DFT results

compound	system	theory	remark	result
α-cristobalite SiO2(101) with 4.9 single Si-OH groups per nm²	reaction O-Hf(OMe)3* + H2O + H2O → O-Hf(OH)(OMe)2* + MeOH + H2O (co-reactant's ligand exchange; following O-H* + Hf(OMe)4 → O-Hf(OMe)3* + MeOH; the grafted Hf is bonded to one O and one OH of the surface), 1.63 nm² surface cell	rev-vdW-DF2//r²SCAN+rVV10	not checked against measurements	adsorption energy of both molecules together, before reaction, negative if bound -1.69 eV; overall reaction energy, from separated reactants to separated products 0.04 eV; E_rxn with the gaseous product still adsorbed, relative to the separated reactants -1.37 eV; total E_des of the two product gases 1.40 eV
β-Si3N4(0001) with 6.0 OH and 6.0 NH per nm²	etch step (*N)2(*NH)Si(OH) + HF(g) + HF(g) → (*N)2SiF(OH)···*NH2 + HF(g) (HF adding across the Si-N back bond (to *NH), with a second HF as the proton's relay), 1.50 nm² cell	r²SCAN+rVV10	not checked against measurements; the surface is metastable, as it has a lower form	total binding energy of the two coadsorbed reactants relative to the free molecules and surface (negative if bound) -1.28 eV; energy of the separated products relative to the separated reactants 0.35 eV; rxn energy (sep. reactants → sep. products, best site found) 0.27 eV; energy of reaction from infinitely separated reactants to surface-bound products prior to desorption -0.36 eV; E_des of the gaseous product 0.71 eV
Si(110), with one H on each top Si atom	etch step (*Si)(*SiH)2SiH + HF(g) + NH3(g) → (*Si)(*SiH)2SiF + H2(g) + NH3(g) (HF replacing H, with NH3 as the proton's relay), 1.25 nm² cell	RPBE//r²SCAN+rVV10	not checked against measurements	total binding energy of the two coadsorbed reactants relative to the free molecules and surface (negative if bound) -0.45 eV; energy of the separated products relative to the separated reactants -0.85 eV; energy of reaction from infinitely separated reactants to surface-bound products prior to desorption -0.74 eV; energy to remove the two co-adsorbed product molecules to the gas phase -0.11 eV
dimerized Si0.5Ge0.5(100)-(2×1) with all dimer atoms singly capped by hydrogen	etch step (*Si)SiF3 + HF(g) + H2O(g) → *SiH + H2O(g) + SiF4(g) (HF breaking the last Si-Si back bond, with H2O as the proton's relay; once the site has reacted with 2 HF), 1.22 nm² cell, at the silicon atom that initially has bonds of 1.58, 1.59 and 1.59 Å to fluorine and 2.33 Å to silicon and loses the 2.33 Å bond	rev-vdW-DF2//r²SCAN+rVV10	not checked against measurements; one random arrangement of the alloy	total binding energy of the two coadsorbed reactants relative to the free molecules and surface (negative if bound) -0.72 eV
Ge(110), with one H on each top Ge atom	etch step (*Ge)(*GeH)2GeH + H2O(g) + H2O(g) → (*Ge)(*GeH)2Ge(OH) + H2(g) + H2O(g) (H2O replacing H, with a second H2O as the proton's relay), 1.36 nm² cell	HSE06-D3(BJ)//r²SCAN+rVV10 with a CCSD(T) cluster correction	not checked against measurements	total binding energy of the two coadsorbed reactants relative to the free molecules and surface (negative if bound) -0.44 eV; energy of the separated products relative to the separated reactants 0.05 eV; energy of reaction from infinitely separated reactants to surface-bound products prior to desorption -0.33 eV; energy to remove the two co-adsorbed product molecules to the gas phase 0.38 eV